First-principles data

- Mg2Pd9Sb (P4/mmm): r2SCAN L* 83, CIELAB red-green coordinate a* 1, colour coordinate b* 0.00, CIE 1976 a,b chroma 1